DFT results

BeMg3S2Se2 [No. 160] | r²SCAN | hole effective mass m_h* harmonically averaged over directions 0.684 m_e
Be2ZnCdS4 [No. 6] | PBEsol | static relative permittivity 8.8